Simulation summary

rev-vdW-DF2 predicts that the reaction Ru(CH3)Cp(CO)2* → Ru(cyclo[CCHCHCHCH])(CH3)(CO)2* + H* on Ru(0001) (remark: it probably has a faster way to split) has a C-H separation at the saddle point for the dissociating bond of 1.46 Å, a TS imaginary mode frequency with a frozen slab (absolute value) of 773 1/cm, a total net Bader charge of the adsorbed species in the TS geometry of -1.04 e and a ZPE correction to Ea,fwd of -0.17 eV.
rev-vdW-DF2 gives CH2CHCH2* → CH2CCH2* + H* on Ir(211) a C-H separation at the saddle point for the dissociating bond of 1.50 Å, a TS imaginary mode frequency with a frozen slab (absolute value) of 760 1/cm, a total net Bader charge of the adsorbed species in the TS geometry of -0.20 e and a ZPE correction to Ea,fwd of -0.15 eV.
rev-vdW-DF2 gives the step in which adsorbed C2H5 and adsorbed O react to give adsorbed C2H4 and adsorbed OH on Mo(110) a C-H separation at the saddle point for the dissociating bond of 1.67 Å, a forming H-O bond distance at the TS of 1.18 Å, a TS imaginary mode frequency with a frozen slab (absolute value) of 1129 1/cm, a total net Bader charge of the adsorbed species in the TS geometry of -1.43 e and a ZPE correction to Ea,fwd of -0.16 eV.
rev-vdW-DF2 predicts that Rh(CH2CHCHCH2)* → Rh(CH2CHCCH2)* + H* on Rh(211) has a C-H separation at the saddle point for the dissociating bond of 1.65 Å, a TS imaginary mode frequency with a frozen slab (absolute value) of 783 1/cm, a total net Bader charge of the adsorbed species in the TS geometry of -0.11 e and a ZPE correction to Ea,fwd of -0.14 eV.